{"formula": "HfNbO4", "sg": "I41/amd", "case": "+0.75% biaxial strain in the (100) plane", "xc": "DFT-PBE", "energy relative to the unstrained cell [meV/atom]": 1.933, "mean in-plane stress, positive in tension [GPa]": 4.058}
{"formula": "orthorhombic MnCoSi", "case": "[010]–[100] shear strain: +4.5%", "xc": "MACE-MPA-0 (machine-learned potential)", "energy relative to the unstrained cell [meV/atom]": 10.13, "shear stress [GPa]": 5.996}
{"formula": "In3GaSe4", "sg": "P3m1", "case": "+2.4% uniaxial strain along [1-100], other dimensions held", "xc": "PBE+D3(BJ)", "energy relative to the unstrained cell [meV/atom]": 3.290, "uniaxial stress, positive in tension [GPa]": 1.533}
{"formula": "TiTaC2", "sg": "R-3m", "case": "+3% biaxial strain in the (0001) plane", "xc": "PET-OMat-S (machine-learned potential)", "energy relative to the unstrained cell [meV/atom]": 32.73, "mean in-plane stress, positive in tension [GPa]": 15.73}
{"formula": "SnSiC2", "sg": "P-4m2", "case": "-1.5% biaxial strain in the (110) plane", "xc": "DFT-PBEsol", "energy relative to the unstrained cell [meV/atom]": 5.769, "mean in-plane stress, positive in tension [GPa]": -4.813}
{"formula": "B1 ZnO", "case": "(001) in-plane biaxial strain of +4.5%, no out-of-plane cell relaxation", "xc": "DFT-PBE", "energy relative to the unstrained cell [meV/atom]": 37.70, "mean in-plane stress, positive in tension [GPa]": 11.84}
{"formula": "indium gallium selenide InGaSe2", "case": "two-dimensional (2D) nanosheet, uniaxial strain εyy = -1.6%, y in-plane and ⊥ shortest lattice vector", "xc": "DFT-PBE", "energy relative to the unstrained cell [meV/atom]": 1.649, "uniaxial stress, positive in tension [N/m]": -0.891}
{"formula": "strontium calcium titanium oxide SrCaTi2O6", "sg": "I-42m, tetragonal", "case": "-2.4% isotropic strain within the (001) plane", "xc": "MACE-MPA-0 (machine-learned potential)", "energy relative to the unstrained cell [meV/atom]": 13.07, "mean in-plane stress, positive in tension [GPa]": -7.537}